{"compound": "ordered In0.5Sc0.5N", "space_group": "Pmc21", "method": "DFT (PBEsol)", "effective mass of electrons [m_0]": 0.35}
{"compound": "C22H12N2O2S", "space_group": "P-1", "system": "at 4 GPa", "method": "DFT-LDA", "remark": "doubtful", "effective mass of electrons [m_0]": 3.71}
{"compound": "ScLuGe2O7", "space_group": "C2", "method": "MS1", "effective mass of electrons [m_0]": 0.45}
{"compound": "BiLuSr2O6", "space_group": "C2/m", "system": "biaxial ε_∥ = -1.6%, (010) plane", "method": "DFT (PBEsol)", "effective mass of electrons [m_0]": 0.46}